Calculated properties

Te_O in bixbyite indium(III) oxide (charge +1, spin 1/2, about C1 symmetry, nucleus: In with 5 O at 2.08 to 2.28 Å and 1 Te at 3.06 Å, 3.06 Å from the atom with the most spin) was studied in r2SCAN on HSE06 geometries (remark: this charge is never the stable one; the isotropic part lacks core polarization), where its ¹¹⁵In isotropic hyperfine constant equals 565 MHz and its ¹¹⁵In anisotropic HF coupling A_aniso (A∥ = A_iso + 2A_aniso) equals 23.5 MHz.